RPA@PBEsol//r2SCAN+rVV10 run on EtOH adsorbed on bare β-Si3N4(0001), coverage 0.67 per nm², intact (remark: not checked against measurements; the surface is metastable, as it has a lower form; at best metastable, as a reacted form is lower in r2SCAN+rVV10) finished: adsorption energy E_ads (negative = exothermic) = -0.28 eV
RPBE-D3//r2SCAN+rVV10 run on CF₃COOH adsorbed on clean Si(100)-(2×2), primitive cell, buckled dimers, coverage 0.85 per nm², intact (remark: the same calculation in r2SCAN+rVV10 missed its lab check; at best metastable, as a reacted form is lower in r2SCAN+rVV10) finished: adsorption energy E_ads (negative = exothermic) = -1.35 eV
rev-vdW-DF2 run on CHD* on W(110), chd: 1,3-cyclohexadiene (remark: this method missed its lab check) finished: E_ads (negative if bound) = -2.73 eV, formation energy relative to CH₄(g) and H₂(g) = 3.82 eV
ωB97M-V//r2SCAN+rVV10 run on HCl on the (101) surface of α-cristobalite SiO₂ carrying 4.9 Cl atoms per nm², coverage 0.61 per nm², intact (remark: not checked against measurements) finished: adsorption energy E_ads (negative = exothermic) = -0.19 eV
HSE06-D3//r2SCAN+rVV10 run on HF adsorbate on the (110) face of chlorinated rutile TiO₂, 2.6 terminal Cl/nm² and 2.6 bridging Cl/nm², coverage 0.87 per nm², intact (remark: not checked against measurements; depends on the slab's thickness) finished: adsorption energy E_ads (negative = exothermic) = -0.84 eV
rev-vdW-DF2//r2SCAN+rVV10 run on Ta(NtBu)(NEt2)3 adsorbed on fluorinated wurtzite ZnO(10-10), with 11.9 F per nm², coverage 0.50 per nm², intact (remark: not checked against measurements; the surface is metastable, as it has a lower form; a bond of the surface opens) finished: adsorption energy E_ads (negative = exothermic) = -2.01 eV
r2SCAN+rVV10 run on MoF₆ adsorbate on a fluorinated α-Al₂O₃(0001) slab, 15.3 bridging F atoms/nm², coverage 0.73 per nm², intact (remark: not checked against measurements) finished: adsorption energy E_ads (negative = exothermic) = -0.28 eV
RPA+rSE@PBEsol//r2SCAN+rVV10 run on CH₄ on 2×1-reconstructed Si₀.₅Ge₀.₅(100) with both atoms of each dimer capped by one H, coverage 0.82 per nm², intact (remark: not checked against measurements; one random arrangement of the alloy) finished: adsorption energy E_ads (negative = exothermic) = -0.14 eV
rev-vdW-DF2 run on CF adsorbed on the clean Ir(111) surface, coverage 0.98 per nm², intact (remark: the same calculation in r2SCAN+rVV10 missed its lab check) finished: adsorption energy E_ads (negative = exothermic) = -5.33 eV
r2SCAN+rVV10 run on CO adsorbed on the hydroxylated bixbyite In₂O₃ (111) surface (3.4 bridging OH nm⁻²), coverage 0.56 per nm², intact (remark: not checked against measurements; at best metastable, as a reacted form is lower in r2SCAN+rVV10; a bond of the surface opens) finished: adsorption energy E_ads (negative = exothermic) = -0.51 eV
optB88-vdW//rev-vdW-DF2 run on adsorbed Ni(PF₃)₄ on Ni–Si-terminated NiSi(010) (lattice constants ordered b < a < c) (remark: the same calculation in rev-vdW-DF2 missed its lab check; the surface itself rearranges) finished: E_ads (negative if bound) = -0.57 eV, reaction energy to form it from solid nickel and gaseous HF, PH₃ and H₂ = -8.63 eV
RPBE//rev-vdW-DF2 run on HCN adsorbed on Si-terminated tetragonal WSi2(112) (remark: the same calculation in rev-vdW-DF2 missed its lab check; the surface itself rearranges) finished: E_ads (negative if bound) = -0.82 eV, formation energy referenced to gas-phase CH₄, NH₃ and H₂ = 2.38 eV